Computed values

According to revPBE, ordered Al$_{0.75}$Ga$_{0.25}$P in P$\bar{4}$3m (remark: doubtful: it includes the strain energy of another functional's geometry) has a formation enthalpy of -0.58 eV atom⁻¹.